Computed values

Q: What does DFT-PBEsol give for tetragonal intermetallic Ir2ZnGa in P4/mmm, #123?
A: The formation energy per atom is -0.33 eV per atom.

Task: estimate the PBEsol+D4 result for tetragonal Li2AuPSe4 in I-42m, #121.
Answer: formation energy per atom -0.43 eV per atom

Q: What does MACE-MPA-0 (machine-learned potential) give for tetragonal beryllium zinc tin arsenide (BeZnSn2As4) in I-42m, #121?
A: The formation energy per atom is -0.18 eV per atom.

Q: What does DFT-PBEsol give for tetragonal intermetallic Hf5TiSn2 in I4/mmm, #139?
A: The formation energy per atom is -0.29 eV per atom.

Q: What does MS0 give for cubic strontium tin selenide (SrSn3Se4) in Pm-3m, #221?
A: The formation energy per atom is -0.80 eV per atom.

Task: estimate the PET-MAD-S 1.6 (machine-learned potential) result for orthorhombic indium gallium nitride (In2Ga3N5) in Imm2, #44.
Answer: formation energy per atom -0.40 eV per atom

Q: What does DFT-PBEsol give for orthorhombic intermetallic YCu3Ga2 in Cmmm, #65?
A: The formation energy per atom is -0.42 eV per atom.

Q: What does vdW-DF-cx give for tetragonal intermetallic Sc8Zr2ZnHg in I4/mmm, #139 (remark: doubtful: it includes the strain energy of another functional's geometry)?
A: The formation energy per atom is -0.11 eV per atom.

Q: What does DFT (LDA) give for orthorhombic Zn4CdMgSe2Te4 in C222, #21?
A: The formation energy per atom is -0.42 eV per atom.

Task: estimate the DFT (LDA) result for orthorhombic scandium selenide (Sc2Se3) in Fddd, #70 (remark: doubtful: it includes the strain energy of another functional's geometry).
Answer: formation energy per atom -1.80 eV per atom

Task: estimate the r2SCAN+SOC result for rhombohedral AlIn4N2As3 in R3m, #160 (remark: doubtful: it includes the strain energy of another functional's geometry).
Answer: formation energy per atom -0.06 eV per atom

Task: estimate the DFT (LDA) result for tetragonal barium calcium selenide (Ba3CaSe4) in P4/mmm, #123.
Answer: formation energy per atom -2.02 eV per atom

Q: What does DFT-r2SCAN give for trigonal magnesium yttrium aluminum silicide (MgYAlSi2) in P3m1, #156?
A: The formation energy per atom is -0.44 eV per atom.

Q: What does r2SCAN+rVV10 give for tetragonal Cu5SbTe2 in I4/mmm, #139?
A: The formation energy per atom is -0.01 eV per atom.

Task: estimate the DFT-r2SCAN result for cubic intermetallic IrCoAl2 in Fm-3m, #225.
Answer: formation energy per atom -0.80 eV per atom

Task: estimate the mBEEF result for cubic vanadium iron selenide (VFe3Se4) in P-43m, #215 (remark: doubtful).
Answer: formation energy per atom -0.47 eV per atom

Q: What does r2SCAN+D3(BJ) give for trigonal AsNO in P32, #145 (remark: doubtful: it includes the strain energy of another functional's geometry)?
A: The formation energy per atom is -0.22 eV per atom.

Task: estimate the DFT-PBEsol result for monoclinic copper mercury thallium telluride (CuHgTlTe3) in Cm, #8.
Answer: formation energy per atom -0.09 eV per atom

Q: What does DFT-r2SCAN give for rhombohedral strontium tin fluoride (SrSnF6) in R-3, #148?
A: The formation energy per atom is -3.32 eV per atom.

Q: What does DFT-PBEsol give for trigonal Zn3Mg3S2Te4 in P3m1, #156?
A: The formation energy per atom is -0.71 eV per atom.

Q: What does vdW-DF3-opt2 give for orthorhombic intermetallic NbGa in Cmcm, #63?
A: The formation energy per atom is -0.34 eV per atom.

Q: What does DFT-PBEsol give for monoclinic RuTa2CN2 in Pm, #6?
A: The formation energy per atom is -0.33 eV per atom.

Q: What does DFT-r2SCAN give for orthorhombic intermetallic Ti4Mo3Ir in Pmmm, #47?
A: The formation energy per atom is -0.35 eV per atom.

Task: estimate the WC result for LiNbO3-type ZnGeO3 in R3c.
Answer: formation energy per atom -1.59 eV per atom